We ran transition-state theory with Eckart tunneling on ωB97M-V//ωB97X-D3(BJ) on the gas-phase silylation MoO2(acac)2 + SiH2Cl2 → MoO2(SiHCl2)(acac) + Hacac (Hacac: acetylacetone (enol), acac: acetylacetonate) (remark: not checked against measurements) and found that its log10 of the ratio of reaction rate to collision rate at 100 °C in the high-pressure limit is -33.1, its log10 of the ratio of reaction rate to collision rate at 200 °C in the high-pressure limit is -27.4, its log10 of the ratio of reaction rate to collision rate at 300 °C in the high-pressure limit is -23.7 and its log10 of the ratio of reaction rate to collision rate at 400 °C in the high-pressure limit is -21.0.

We ran PBEsol on HSE06 geometries on an O vacancy (charge 0; 6.6 Å into the amorphous HfO2 from the interface; nearest its centre are Hf at 1.6 Å, Hf at 2.0 Å and Hf at 2.4 Å) in a stack of HfO2/Si(001) stack (remark: atoms' shifts narrowly missed their lab check; one small model of the interface) and found that its defect-induced initial-state O 1s binding-energy shift averaged over 2 atoms 3.7 Å from the defect center is 0.06 eV.